* sodium yttrium oxide in R-3m: r2SCAN meta-GGA electron effective mass 0.88 electron masses